{"formula": "trigonal CsRb3Os2O8", "sg": "P-3m1, No. 164", "xc": "r2SCAN meta-GGA", "sizes of spin moments (with spin-orbit coupling, Os) [μB]": 0.65, "sizes of spin moments (with spin-orbit coupling, O) [μB]": 0.17}
{"formula": "orthorhombic BaNp2S4", "sg": "Cmcm, No. 63", "xc": "r²SCAN+rVV10", "sizes of spin moments (with spin-orbit coupling, Np) [μB]": 3.41, "net spin moment (with spin-orbit coupling) [μB per formula unit]": 7.72}
{"formula": "cubic HfNiIrAl", "sg": "F-43m, No. 216", "xc": "r2SCAN meta-GGA", "sizes of spin moments (with spin-orbit coupling, Ni) [μB]": 0.67}
{"formula": "rhombohedral Rb2Zn3PuF12", "sg": "R-3m, No. 166", "xc": "r2SCAN meta-GGA", "sizes of spin moments (with spin-orbit coupling, Pu) [μB]": 3.48, "net spin moment (with spin-orbit coupling) [μB per formula unit]": 3.86}
{"formula": "tetragonal TaCo2Ru", "sg": "P4/mmm, No. 123", "xc": "r2SCAN meta-GGA", "sizes of spin moments (with spin-orbit coupling, Co) [μB]": 1.43}
{"formula": "UAsP", "sg": "P4/nmm", "xc": "r2SCAN meta-GGA", "sizes of spin moments (with spin-orbit coupling, U) [μB]": 1.59}
{"formula": "monoclinic Cs2SrPaSe4", "sg": "P2/m, No. 10", "xc": "r²SCAN+rVV10", "sizes of spin moments (with spin-orbit coupling, Pa) [μB]": 0.90}
{"formula": "triclinic Sr2FeSbO6", "sg": "P-1, No. 2", "xc": "r²SCAN+U", "sizes of spin moments (with spin-orbit coupling, Fe) [μB]": 4.01}
{"formula": "monoclinic NaNpP2O7", "sg": "C2, No. 5", "xc": "r2SCAN meta-GGA", "sizes of spin moments (with spin-orbit coupling, Np) [μB]": 3.29, "net spin moment (with spin-orbit coupling) [μB per formula unit]": 3.87}
{"formula": "orthorhombic SrIn2NpF8", "sg": "Pmmm, No. 47", "xc": "r²SCAN+U", "sizes of spin moments (with spin-orbit coupling, Np) [μB]": 2.51, "net spin moment (with spin-orbit coupling) [μB per formula unit]": 2.88}
{"formula": "rhombohedral Na3Y3PuSe8", "sg": "R-3m, No. 166", "xc": "r²SCAN+rVV10", "sizes of spin moments (with spin-orbit coupling, Pu) [μB]": 3.97}
{"formula": "rhombohedral CsPaTe2", "sg": "R-3m, No. 166", "xc": "r²SCAN+rVV10", "sizes of spin moments (with spin-orbit coupling, Pa) [μB]": 1.37}
{"formula": "monoclinic Rh3PtB", "sg": "C2/m, No. 12", "xc": "r2SCAN meta-GGA", "sizes of spin moments (with spin-orbit coupling, Pt) [μB]": 0.36, "net spin moment (with spin-orbit coupling) [μB per formula unit]": 1.88}
{"formula": "tetragonal Fr4NpO5", "sg": "I4, No. 79", "xc": "r²SCAN+rVV10", "sizes of spin moments (with spin-orbit coupling, Np) [μB]": 0.89}
{"formula": "TaCoAu", "sg": "I4mm", "xc": "r2SCAN meta-GGA", "sizes of spin moments (with spin-orbit coupling, Co) [μB]": 1.23}
{"formula": "Rb2PuCl5", "sg": "Pnma", "xc": "r²SCAN+rVV10", "sizes of spin moments (with spin-orbit coupling, Pu) [μB]": 4.56, "net spin moment (with spin-orbit coupling) [μB per formula unit]": 4.86}
{"formula": "monoclinic Ta6CoRu5", "sg": "C2/m, No. 12", "xc": "r2SCAN meta-GGA", "sizes of spin moments (with spin-orbit coupling, Co) [μB]": 1.58}
{"formula": "monoclinic CdNiPuO6", "sg": "C2/c, No. 15", "xc": "r²SCAN+U", "sizes of spin moments (with spin-orbit coupling, Ni) [μB]": 1.00, "sizes of spin moments (with spin-orbit coupling, Pu) [μB]": 1.02}
{"formula": "tetragonal Ti2PtGa", "sg": "P4/mmm, No. 123", "xc": "r2SCAN meta-GGA", "sizes of spin moments (with spin-orbit coupling, Ti) [μB]": 0.67}
{"formula": "HgCr2Se4", "sg": "Fd-3m", "xc": "r2SCAN meta-GGA", "sizes of spin moments (with spin-orbit coupling, Cr) [μB]": 2.95, "net spin moment (with spin-orbit coupling) [μB per formula unit]": 5.99}
{"formula": "Fe3Ni2Ir4", "sg": "C2/m", "xc": "r2SCAN meta-GGA", "sizes of spin moments (with spin-orbit coupling, Fe) [μB]": 3.02, "sizes of spin moments (with spin-orbit coupling, Ni) [μB]": 0.79}
{"formula": "orthorhombic CoIr5", "sg": "Cmmm, No. 65", "xc": "r2SCAN meta-GGA", "sizes of spin moments (with spin-orbit coupling, Co) [μB]": 2.01}
{"formula": "triclinic RbAg2IrBr8", "sg": "P-1, No. 2", "xc": "r²SCAN+rVV10", "sizes of spin moments (with spin-orbit coupling, Ir) [μB]": 0.10, "net spin moment (with spin-orbit coupling) [μB per formula unit]": 0.03}
{"formula": "rhombohedral Rb2NaYbF6", "sg": "R-3, No. 148", "xc": "r2SCAN meta-GGA", "sizes of spin moments (with spin-orbit coupling, Yb) [μB]": 0.89}
{"formula": "orthorhombic CoVTe4", "sg": "Pmn21, No. 31", "xc": "r²SCAN+rVV10", "sizes of spin moments (with spin-orbit coupling, Co) [μB]": 0.37, "sizes of spin moments (with spin-orbit coupling, V) [μB]": 1.45, "net spin moment (with spin-orbit coupling) [μB per formula unit]": 0.93}
{"formula": "monoclinic CoNi4Ir2", "sg": "C2/m, No. 12", "xc": "r2SCAN meta-GGA", "sizes of spin moments (with spin-orbit coupling, Co) [μB]": 2.03, "sizes of spin moments (with spin-orbit coupling, Ni) [μB]": 0.78, "sizes of spin moments (with spin-orbit coupling, Ir) [μB]": 0.64, "net spin moment (with spin-orbit coupling) [μB per formula unit]": 6.12}
{"formula": "tetragonal Ni2Rh9Ir", "sg": "P4/mmm, No. 123", "xc": "r2SCAN meta-GGA", "sizes of spin moments (with spin-orbit coupling, Ni) [μB]": 0.97}
{"formula": "monoclinic TlTiVF6", "sg": "C2/c, No. 15", "xc": "r²SCAN+U", "sizes of spin moments (with spin-orbit coupling, Ti) [μB]": 0.73, "sizes of spin moments (with spin-orbit coupling, V) [μB]": 2.27}
{"formula": "tetragonal Ti2TaPt", "sg": "P42/mmc, No. 131", "xc": "r2SCAN meta-GGA", "sizes of spin moments (with spin-orbit coupling, Ti) [μB]": 0.26}
{"formula": "orthorhombic UPd2Ga", "sg": "Pnma, No. 62", "xc": "r2SCAN meta-GGA", "sizes of spin moments (with spin-orbit coupling, U) [μB]": 2.27}
{"formula": "tetragonal Ta5Mn4Co", "sg": "P4/mmm, No. 123", "xc": "r2SCAN meta-GGA", "sizes of spin moments (with spin-orbit coupling, Co) [μB]": 1.62}
{"formula": "NaWF6", "sg": "P-1", "xc": "r²SCAN+U+rVV10", "sizes of spin moments (with spin-orbit coupling, W) [μB]": 0.42}